crystal & symmetry & case & theory & remark & result \\
\hline
zirconium diboride (ZrB$_2$) & P6/mmm, #191 & shear displacement of 1/3[2$\bar{1}$$\bar{1}$0] across the (01$\bar{1}$1) slip plane, interplanar spacing 1.45 Å at the slip plane & LDA on r2SCAN geometries & not checked against measurements & unstable stacking fault energy γ$_{usf}$ with relaxation only normal to the slip plane 4441 mJ/m² \\
bare Co(0001) & - & surface Co atom (bonded to 9 Co, and to N of the adsorbate; level with the adsorbate-free surface's top heavy atom; one of 2 alike) beside reacted NF3 (split into N (on Co) and 3 × F (on Co)), coverage 1.19 per nm² & PBEsol ΔSCF on r2SCAN+rVV10 geometries & its lab check passed, but had no case like this; its calibration, in a metal, may not carry over; other products may be lower; about the mean of a spin-split line & Co 2p3/2 XPS peak position on a Fermi-referenced binding-energy scale calibrated with one measured line 778.52 eV \\
ordered Hf$_{0.5}$Zr$_{0.5}$O$_2$ & Pc, #7 & complex of a H interstitial and a H interstitial, polar orthorhombic phase, Hf and Zr in alternate (001) planes, charge -1, spin 1/2, about C1 symmetry, nucleus: Hf with 7 O at 2.06 to 2.24 Å, 6.36 Å from the atom with the most spin, mean of 2 alike & DFT-HSE06 & hardly checked against measurements for such a metal; this charge is never the stable one; the isotropic part lacks core polarization & isotropic hyperfine coupling constant of ¹⁷⁷Hf 17.2 MHz; ¹⁷⁷Hf dipolar HFC A$_{dip}$ (A∥ = A$_{iso}$ + 2A_dip) 0.49 MHz \\
isolated Co atom on a single WS$_2$ layer & - & - & r2SCAN+rVV10 & - & adatom–S bond length (shortest) at the most stable site 2.09 Å; height above the topmost atom of the clean surface at the most stable adsorption site 0.98 Å; QTAIM (Bader) charge at the minimum-energy site 0.50 e; abs(μ$_{spin}$) on the adatom (Hirshfeld, lowest site) 1.13 Bohr magnetons \\
ZrO$_2$ in the monoclinic P21/c phase & - & pinned to the (101) surface mesh of the polar phase at -1% biaxial strain, own lowest-energy film orientation & HSE06 on r2SCAN+rVV10 geometries & not checked against measurements; the monoclinic phase is strongly distorted & calculated VBM–CBM gap 5.99 eV \\
β-silicon nitride & - & H interstitial & DD-RSH-CAM & a lower state may be missing; this method missed its lab check & charge-state transition level (+/-) referenced to the VBM 4.02 eV; charge-state transition level (+/-) under the CBM 2.86 eV \\
slab model of the monoclinic HfO$_2$ ($\bar{1}$11) surface (P21/c, free-standing, 6 cation layers) & - & 1 Hf of the second cation layer replaced by Mg, with 1 O vacancy, per 44 Å² cell, no adsorbates & one-shot HSE06 on r2SCAN+rVV10 orbitals and geometries & the same calculation in r2SCAN+rVV10 missed its lab check & segregation energy from the film's middle (negative if favorable) -0.269 eV per Mg \\
the gas-phase dissociative electron attachment e⁻ + PH(OH) → PH + OH⁻ & - & - & CCSD(T)//ωB97X-D3(BJ) & not checked against measurements & thermochemical onset at 0 K 1.96 eV \\
PH$_3$ on the (001) face of fluorinated monoclinic HfO$_2$ with 7.6 bridging F/nm² & - & 0.95 intact molecules per nm² & r2SCAN+rVV10 & one of several forms of this termination; the surface is metastable, as it has a lower form & net Bader charge of the adsorbate 0.12 e; vacuum-level change caused by the adsorbate -0.73 eV \\
V_Te in free-standing monolayer 2H-MoTe$_2$ & - & - & DFT-HSE06 & the carrier is lower when delocalised; such values missed their lab check & charge-state transition level (+/0) referenced to the VBM -0.24 eV; charge-state transition level (+/0) under the CBM 1.81 eV; CTL (+1/0) w.r.t. vacuum -5.46 eV \\
gaseous Co(C2H4) & - & name: (ethylene)cobalt & binary-encounter-Bethe (BEB) theory on Hartree-Fock orbitals with an ωB97M-V threshold & not checked against measurements; its ionization threshold is unsure; Hartree-Fock's electronic state may differ from DFT's; a ground state's spin is unsure; spin-contaminated & 50 eV total electron ionisation (EI) cross-section 8.73 Å²; 70 eV total electron ionisation (EI) cross-section 8.97 Å²; 100 eV total electron ionisation (EI) cross-section 8.64 Å²; 200 eV total electron ionisation (EI) cross-section 6.99 Å²; 500 eV total electron ionisation (EI) cross-section 4.30 Å²; 1000 eV total electron ionisation (EI) cross-section 2.69 Å² \\
Ge substituting for Cu at the Σ5 (210)[001] symmetric tilt grain boundary in fcc Cu & - & one Ge atom per 0.14 nm² of boundary, pulled along its normal at 0 K with the lateral lattice held, 30-site bicrystal 3.6 Å across at its narrowest with boundaries 12 Å apart & RPBE & not checked against measurements & change in ideal tensile strength relative to the clean grain boundary -27.2 % \\
loss of one O atom from adsorbed CHCO to the Mo(110) surface, leaving CHC* and O* & - & - & rev-vdW-DF2 & not checked against measurements & ΔE$_{rxn}$ (species adsorbed separately) -1.95 eV \\
Cl-passivated Si$_{0.5}$Ge$_{0.5}$(100)-2×1 (1 Cl/dimer atom) at an added O coverage of 3.3 atoms nm⁻² & - & reaction O(g) → O(surface), lateral cell area of 1.23 nm² & RPBE//r2SCAN+rVV10 & r2SCAN+rVV10 missed its lab check on metals; a rebuilt layer, which a real surface needn't reach; one random arrangement of the alloy & coverage-averaged reaction energy, 0 → this coverage -5.99 eV \\
amorphous Si$_2$N$_2$O (1.7 NH$_2$/nm², 3.4 OH/nm², 3.4 NH/nm²) & - & reaction O-H* + HfCl4 → O-HfCl3* + HCl, lateral cell area: 1.18 nm² & r2SCAN+rVV10 & its edge-sharing tetrahedra may be unusually reactive; one patch of a glass that a learned potential made; the slab has a lower form & interatomic distance across the newly formed Hf–O bond in the relaxed product 1.92 Å \\
gas-phase reaction Al(hfac)(CH3)2 → Al(CH3)2 + hfac & - & hfac: hexafluoroacetylacetonate & RPBE//PBE0-D3(BJ) & not checked against measurements & reaction enthalpy Δ$_r$H at T = 298 K 506.3 kJ/mol \\
Si(110) surface with H termination & - & reaction Si2H6(g) + H* → SiH3* + SiH4(g) (exchange with a surface group; the molecule's Si atom gives one of its own H atoms to the leaving group, and takes the surface's) at a surface Si atom, 1.25 nm² slab cell & ωB97M-V//r2SCAN+rVV10 & not checked against measurements & adsorption energy before reaction, E(adsorbed) − E(separated) -0.28 eV; reaction energy from separated reactants to separated products -0.25 eV; reaction energy from separated reactants to adsorbed products, before desorption -0.45 eV; energy cost of desorbing the gaseous product from the surface 0.20 eV \\
amorphous In-Zn oxide (In:Zn = 1:1) & - & O atom (bonded to 3 In and 1 Zn; 3.03 Å from the defect) at interstitial H (charge -1; as a hydroxyl; nearest metals In at 2.3 Å, In at 2.7 Å, Zn at 2.8 Å, In at 2.8 Å and Zn at 3.0 Å) & DFT-r2SCAN & such values missed their lab check; a learned potential made the glass; it may ionize in a larger cell; metals trap two of the electrons, and in HSE06 such forms are almost never as stable as charge +1; includes a lasting rearrangement of the glass & ¹⁷O quadrupole coupling C_Q (eQV_zz/h) -1.93 MHz; asymmetry parameter η of the electric field gradient tensor 0.08 \\
H_i in a-In-Ga-O (In:Ga = 1:2) & - & 180-atom cell, configuration 3, Fermi energy at the conduction band edge, ½H$_2$ reference & HISS & a learned potential made the glass; the activation energy is too high, to judge by measurements & E$_f$ + E$_m$ (lowest formation energy, long-range migration barrier), q = +1 0.85 eV \\
initially bare TiN(100), then modified (N replaced by 3 Cl: 2.8 per nm²) & - & recoil ejection of Cl from the surface, single recoil event of 6.832 eV, outermost Cl knocked outward at 0° to the surface normal, 2 Cl-Ti bonds to the substrate, 0.71 nm² supercell at 0 K & r2SCAN molecular dynamics & the fragment may still share charge with the slab where its flight was stopped & elevation of Cl relative to its starting height at an elapsed time of 75.65 fs 3.53 Å; elevation of Cl relative to its starting height at an elapsed time of 93.2 fs 4.06 Å; elevation of Cl relative to its starting height at an elapsed time of 109.17 fs 4.50 Å \\
neutral H atom interacting with a neutral Ni atom in vacuum & - & lowest-energy electronic solution found, vs. two non-interacting atoms & scalar-relativistic CCSD(T) & not checked against measurements & interaction energy at a separation of 0.05 Å 5570.4 eV; interaction energy at a separation of 0.07 Å 3514.2 eV; interaction energy at a separation of 0.1 Å 2073.7 eV; interaction energy at a separation of 0.125 Å 1459.4 eV; interaction energy at a separation of 0.15 Å 1077.9 eV; interaction energy at a separation of 0.2 Å 636.4 eV \\
amorphous In-Ga-Zn oxide (In:Ga:Zn = 4:2:3) & - & In atom (bonded to 5 O and 1 H; to 5 O without the defect; 1.92 Å from the defect) at interstitial H (charge -1; as H on metal; nearest metals Zn at 1.6 Å, In at 1.9 Å, In at 2.4 Å, In at 3.1 Å and In at 3.2 Å) & DFT-r2SCAN & such values missed their lab check, which had only other elements; a learned potential made the glass; usually not the lowest form at this charge; includes a lasting rearrangement of the glass & indium-115 quadrupolar coupling C_Q -59 MHz; asymmetry parameter η of the electric field gradient tensor 0.44 \\
MoI_ads → Mo_ads + I_ads on tetragonal-phase MoSi$_2$(112), Si-terminated & - & - & harmonic transition-state theory on optB88-vdW//rev-vdW-DF2 & the same calculation in rev-vdW-DF2 missed its lab check on barriers & 200 °C forward rate constant, log10(k/s⁻¹) 3.9; 300 °C forward rate constant, log10(k/s⁻¹) 5.4; 400 °C forward rate constant, log10(k/s⁻¹) 6.4; log10(k$_{rev}$/s⁻¹) at 300 °C, per site at unit coverages 11.7 \\
quartz (silica) & P3$_2$21, #154 & Ag interstitial, charge 0, spin 1/2, about C2 symmetry, nucleus: O with 2 Si at 1.62 to 1.63 Å, 2.96 Å from the atom with the most spin, mean of 2 alike & DD-PBE0 on HSE06 geometries & this charge is never the stable one & ¹⁷O A$_{iso}$ -11.3 MHz; ¹⁷O anisotropic HFCC A$_{aniso}$ (A∥ = A$_{iso}$ + 2A_aniso) -0.74 MHz; e²qQ/h for ¹⁷O -5.42 MHz; site spin magnetisation (Voronoi-cell integration) 0.010 electrons \\
AlN(0001) with a mixed 3:1 NH$_2$:NH$_3$ termination, one group on every top Al atom & - & reaction Ru(dmbd)(CO)3 → Ru(dmbd)(CO)2* + CO (Ru(dmbd)(CO)3 = tricarbonyl(2,3-dimethylbutadiene)ruthenium), lateral cell area 1.00 nm², under 10 Pa of gas & transition-state theory on r2SCAN+rVV10 & this method missed its lab check on sticking probabilities; a lower path may exist; the polar slab has an unscreened field; the saddle may be that of another motion & activation energy for reaction out of the adsorbed state from the Arrhenius equation at 250 °C 1.88 eV; log10(ν / s⁻¹) of the reaction out of the adsorbed state at 250 °C 14.2; log10 of the surface reaction rate constant relative to the adsorbed state, k in s⁻¹, T = 250 °C -3.9; log10 of the rate constant of the reverse reaction in s⁻¹ at 250 °C 6.8; log10 of the fraction of impinging molecules that react at 250 °C -16.4 \\
amorphous Al$_2$O$_3$ film surface with an areal OH density of 7.2/nm² & - & reaction CF3COOH → O2CCF3* + H*, lateral cell area 1.11 nm², under 10 Pa of gas & transition-state theory on optB88-vdW//r2SCAN+rVV10 & r2SCAN+rVV10 missed its lab check on sticking probabilities; one patch of a glass that a learned potential made; other bonds change too; the product can fall back, so it assumes a further step that takes 1 s; the product is barely a minimum; the slab has a lower form; with estimated vibrations & common logarithm of the net per-site reaction rate in s⁻¹ at 150 °C, competition from other reactions ignored -2.4; common logarithm of the net per-site reaction rate in s⁻¹ at 250 °C, competition from other reactions ignored -2.9; common logarithm of the net per-site reaction rate in s⁻¹ at 350 °C, competition from other reactions ignored -4.7; common logarithm of the net per-site reaction rate in s⁻¹ at 450 °C, competition from other reactions ignored -6.0 \\
indium antimonide (InSb) & - & N interstitial & DFT-HSE06 & an unsure finite-size correction; a lower state may be missing; this method missed its lab check on levels & ZPL (e⁻ capture at q = +1) 0.20 eV; lattice reorganization energy λ (e⁻ capture, initial q = +1) 0.66 eV \\
H atom loss from gaseous SbH$_2$I to form SbHI & - & - & B2GP-PLYP-D3(BJ)//ωB97X-D3(BJ) & not checked against measurements & 0 K bond dissociation energy 2.57 eV \\
conversion of NH$_3$* + Cl* to NH$_2$* + HCl* on the Si termination of C49-TiSi$_2$(021) (cell axes a < c < b) & - & - & harmonic transition-state theory on rev-vdW-DF2 & this method missed its lab check on barriers & log10 of the forward rate constant in site⁻¹ s⁻¹ at 200 °C and unit coverages 3.2; log10 of the forward rate constant in site⁻¹ s⁻¹ at 300 °C and unit coverages 5.0; log10 of the forward rate constant in site⁻¹ s⁻¹ at 400 °C and unit coverages 6.2; log10(k$_{rev}$/s⁻¹) at 300 °C, per site at unit coverages 8.2 \\
N on O's site in amorphous In-Zn oxide (In:Zn = 1:3) & - & at an O site originally bonded to Zn at 1.96 Å, Zn at 1.96 Å, Zn at 2.00 Å, Zn at 2.05 Å, Fermi level at the conduction band minimum, against ½N2 and ½O2 & DD-PBE0 & a learned potential made the glass; not checked against measurements, and a related check on crystals missed; a single hole may be bound too weakly; one site in one model & formation energy of the defect in the 0 charge state 4.76 eV \\
neutral F atom interacting with a neutral Au atom in vacuum & - & lowest state identified, atoms colliding head-on, vs. initial relative kinetic energy & scalar-relativistic PBE0 & not checked against measurements & distance of closest approach r$_0$ at E = 1 eV 1.514 Å; distance of closest approach r$_0$ at E = 3 eV 1.454 Å; distance of closest approach r$_0$ at E = 10 eV 1.328 Å; distance of closest approach r$_0$ at E = 30 eV 1.161 Å; distance of closest approach r$_0$ at E = 100 eV 0.936 Å; distance of closest approach r$_0$ at E = 300 eV 0.720 Å \\
bare zinc-blende ZnS(110) & - & surface Zn atom (bonded to 4 S; 2.0 Å below the surface's top heavy atom; one of 6 alike) & PBEsol ΔSCF on r2SCAN+rVV10 geometries & its lab check passed, but had no case like this & Zn 2p3/2 relative binding energy (substrate line set to zero) -0.02 eV \\